r2SCAN ΔSCF on r2SCAN+rVV10 geometries predicts that a surface Ni atom (bonded to H and 5 Si, and to Al of the adsorbate; 0.2 Å above the adsorbate-free surface's top heavy atom) beside intact adsorbed AlH3(NMe3) on bare NiSi(010), in the setting Pnma, whose b is the shortest axis (coverage 0.89 per nm²) (remark: its lab check passed, but had no case like this; the thin slab distorts; the surface is metastable, as it has a lower form; its calibration, in a metal, may not carry over; at best metastable, as a reacted form is lower) has a core-level Ni 2p3/2 binding energy (from the Fermi level, calibrated to one measured line) of 853.19 eV. PBEsol ΔSCF on r2SCAN+rVV10 geometries predicts that a surface Ni atom (bonded to 6 Al and 4 Ni, and to Se of the adsorbate; level with the adsorbate-free surface's top heavy atom) beside intact adsorbed H2Se on NiAl(110) (clean surface) (surface coverage 1.08 nm⁻²) (remark: its lab check passed, but had no case like this; at best metastable, as a reacted form is lower) has a core-level Ni 2p3/2 binding energy (from the Fermi level, calibrated to one measured line) of 852.72 eV and a core-level Ni 2p3/2 binding-energy shift (relative to the substrate's own line) of -0.15 eV.